When a nitrogen atom occupying a carbon lattice site (site 1 of 3) in Si3C (P3m1) (doped with 16.7% nitrogen) is calculated with PBEsol, the a-axis lattice constant is 3.415 Å, the unit-cell edge length c is 17.72 Å, the avg. dopant–NN distance (4 neighbors) is 1.963 Å and the relative change in volume per atom is 0.806 %. We ran PBEsol on ZnCd2Se2Te (Cm) and found that its a-axis lattice constant is 15.81 Å, its cell parameter along the b axis is 4.291 Å and its unit-cell edge length c is 10.27 Å. When InAlGa2 (Pmmm) is calculated with PBE, the a-axis lattice constant is 3.055 Å, the cell parameter along the b axis is 3.998 Å, the unit-cell edge length c is 6.711 Å, the mass density is 5.697 g/cm^3, the mean nearest-neighbour distance is 2.944 Å and the average distance d_avg from Al to the 11 nearest atoms is 2.975 Å. We ran PBEsol on Ga substituting for Si (site 1 of 3) in Ge5Si3 (P3m1) (8.33% Ga) and found that its a-axis lattice constant is 3.945 Å, its unit-cell edge length c is 12.98 Å, its avg. dopant–NN distance (4 neighbors) is 2.422 Å and its relative change in volume per atom is 0.436 %. When a film, in (100) orientation, of HfSi (approximately 14 Å thick) is calculated with PBE, the a-axis lattice constant is 3.794 Å, the cell parameter along the b axis is 5.247 Å, the mean nearest-neighbour distance is 2.570 Å and the thickness d from the bottommost to the topmost atom is 12.14 Å. When AlCu (R-3m) is calculated with PBEsol, the a-axis lattice constant is 2.749 Å and the unit-cell edge length c is 12.21 Å. When an oxygen atom occupying a nitrogen lattice site in ScN (I4/mmm) (-1% (001) epitaxial strain, dopant fraction 1/16) is calculated with PBEsol, the a-axis lattice constant is 3.126 Å, the unit-cell edge length c is 4.491 Å, the avg. dopant–NN distance (6 neighbors) is 2.255 Å and the relative change in volume per atom is -0.174 %. We ran PBEsol on W3Ta2 (Fmmm) and found that its a-axis lattice constant is 3.177 Å, its cell parameter along the b axis is 4.554 Å, its unit-cell edge length c is 22.59 Å, its mass density is 18.57 g/cm^3, its mean nearest-neighbour distance is 2.730 Å and its shortest interatomic distance is 2.703 Å.